compound	functional	remark	φ$_{Bn}$ [eV]	φ$_{Bp}$ [eV]
monolayer MoS2 on Fe(110)	r2SCAN+rVV10 with HSE06 band edges	this method failed a lab check: a barrier's change between two contacts, against spectra	0.751	1.33